SevenNet-l3i5+D3(BJ) (machine-learned potential) run on calcite-type strontium carbonate, Cd-for-Sr substitution (CdSr), 1 out of 8 finished: substitutional energy = 4.8 eV
WC run on Al₄BaHf (F4̄3m), Zr-for-Hf substitution (ZrHf), 1 out of 4 (remark: doubtful: it includes the strain energy of another functional's geometry) finished: substitutional energy = -0.6 eV
DFT-PBE run on Mg3ZnO4 (Cmmm), Li substituting for Zn, 1 in 4 finished: substitutional energy = 0.2 eV
DFT-PBE run on CdO₆Zn₅ (P3m1), N-for-O substitution (NO) (site 4 of 6), 1 out of 18 (remark: doubtful) finished: substitutional energy = 4.5 eV
DFT-r2SCAN run on ordered Si₀.₅Ge₀.₅ (P2₁), B-for-Si substitution (BSi) (site 7 of 8), 1 out of 16 (remark: doubtful) finished: substitutional energy = 0.9 eV
DFT-PBEsol run on ordered PbZr₀.₅Ti₀.₅O₃ (I4mm), Br-for-O substitution (BrO) (site 2 of 3), 1 out of 18 finished: substitutional energy = 3.9 eV
SevenNet-0 (machine-learned potential) run on Co₂NiSi₆ (P3̄m1), Ga-for-Si substitution (GaSi) (next to 4 Co), 1 out of 24 finished: substitutional energy = 0.1 eV
DFT (LDA) run on V3GeN (Cmcm), O substituting for N, 1 in 6 (remark: doubtful: it includes the strain energy of another functional's geometry) finished: substitutional energy = -0.6 eV
DFT-PBEsol run on C₂MoTa₂Ti (P3m1), W-for-Ti substitution (WTi), 1 out of 4 finished: substitutional energy = 0.4 eV
PET-OMAD-S (machine-learned potential) run on TiP-type zirconium monoarsenide, Pb-for-As substitution (PbAs) (site 2 of 2), 1 out of 16 finished: substitutional energy = 2.0 eV
DFT-PBE run on ordered Ge₀.₃₇₅Si₀.₆₂₅ (Pm), Al-for-Si substitution (AlSi) (site 5 of 5), 1 out of 20 finished: substitutional energy = 0.6 eV
r2SCAN+rVV10 run on MoS₆W₂ (P1), Ta-for-Mo substitution (TaMo), 1 out of 4 (remark: doubtful: it includes the strain energy of another functional's geometry) finished: substitutional energy = -0.7 eV
DFT (LDA) run on Al₇As₄P₃ (C2), Mg-for-Al substitution (MgAl) (site 2 of 4), 1 out of 14 (remark: doubtful: it includes the strain energy of another functional's geometry) finished: substitutional energy = 1.1 eV
MACE-MPA-0 (machine-learned potential) run on ordered In₀.₂₅Ga₀.₇₅Se₀.₇₅S₀.₂₅ (P3m1), As-for-Se substitution (AsSe) (site 1 of 3), 1 out of 12 (remark: doubtful: it includes the strain energy of another functional's geometry) finished: substitutional energy = 1.6 eV
PET-OMat-S (machine-learned potential) run on GeSb2Te4, Ga substituting for Ge in a sheet, 1 in 4 finished: substitutional energy = -0.3 eV
PET-MAD-S 1.6 (machine-learned potential) run on GaPt₆Sn (P4/mmm), Sb-for-Sn substitution (SbSn), 1 out of 4 finished: substitutional energy = 0.6 eV